DFT results

| Crystal | Symmetry | Method | Energy of formation [eV per atom] |
|---|---|---|---|
| monoclinic La2S6TiV | P2_1/c | r2SCAN | -2.00 |
| AuSn2As | R-3m | r2SCAN | -0.08 |
| monoclinic AgHgTe2Tl | C2/m | r2SCAN+rVV10 | -0.17 |
| ZrMo3B2C2 | Amm2 | r2SCAN | -0.49 |